Calculated properties

Within GGA-PBE, Cs2Ag2TiTe4 in C222, no. 21 is found to have a density of 5.15 g/cm³ and a cohesive energy of 3.13 eV/atom. Within r²SCAN+rVV10, RbCaCl3 in R-3c, no. 167 is found to have a density of 2.60 g/cm³, an energy above competing phases of 8 meV/atom and a cohesive energy of 4.03 eV/atom. CuFe3O5 in C2/m, no. 12 was studied in r²SCAN+rVV10, where its largest atomic moment equals 3.85 μB, its magnetisation equals 0.00 T and its lead of parallel spins over the best other order equals -272 meV per magnetic atom. CrWCl6 in R3, no. 146 was studied in r²SCAN+U (remark: the magnetic order is undecided), where its largest atomic moment equals 2.82 μB, its magnetisation equals 0.35 T and its lead of parallel spins over the best other order equals 0.0 meV per magnetic atom.